Calculated properties

| crystal | symmetry | case | functional | result |
|---|---|---|---|---|
| Ni2Cu2In3Sn | Pmm2 | on the lattice of Au2Cu2In3Sn | GGA-PBE | mean distance to the nearest neighbour 2.687 Å; mean distance from the Ni site to its 9 nearest neighbours 2.785 Å |
| Sn4SSe2Te | Pm | on the lattice of Ge4SSe2Te | rev-vdW-DF2 | mean distance to the nearest neighbour 2.710 Å; mean distance from the Sn site to its first shell of neighbours 2.740 Å |
| WMoN2 | P-3m1 | +1.5% shear strain between [1-100] and [0001] | GGA-PBEsol | mean distance to the nearest neighbour 2.156 Å; shortest distance from N to its first shell of neighbours 2.156 Å; longest distance from N to its first shell of neighbours 2.180 Å |
| Nb4MnC2S4 | #10 | +3% uniaxial strain along [100], other dimensions held | GGA-PBEsol | mean distance to the nearest neighbour 2.260 Å; shortest distance from C to its first shell of neighbours 2.193 Å; longest distance from C to its first shell of neighbours 2.263 Å |
| BiSbSeTe2 | #44 | +2.25% uniaxial strain along [100], other dimensions held | GGA-PBE | mean distance to the nearest neighbour 3.075 Å; shortest distance from Sb to its first shell of neighbours 2.940 Å; longest distance from Sb to its first shell of neighbours 3.412 Å |
| potassium iodide (KI) | - | two-dimensional structure, on the lattice of TlI | GGA-PBEsol | mean distance to the nearest neighbour 3.426 Å; height between the outermost atoms 3.647 Å; mean distance from the K site to its 5 nearest neighbours 3.438 Å |
| ordered Sn0.625Ge0.375O | #44 | +2.25% biaxial strain in the (001) plane, other dimensions held | r²SCAN+rVV10 | mean distance to the nearest neighbour 2.132 Å; shortest distance from Ge to its first shell of neighbours 2.084 Å; longest distance from Ge to its first shell of neighbours 2.085 Å |
| ordered AlIn0.5Ga0.5O3 | #146 | +2% biaxial strain in the (0001) plane, other dimensions held | GGA-PBE | mean distance to the nearest neighbour 1.954 Å; shortest distance from Al to its first shell of neighbours 1.915 Å; longest distance from Al to its first shell of neighbours 2.046 Å |